HI* → H* + I* on Mo(111) by RPBE//rev-vdW-DF2 (remark: not checked against measurements) → reaction energy (each species adsorbed separately) -2.45 eV
CH2CHCHCH2 + O → CH2CHCHCH + OH reaction with all species adsorbed on Ru(10-15) by rev-vdW-DF2 (remark: not checked against measurements) → reaction energy (each species adsorbed separately) 0.67 eV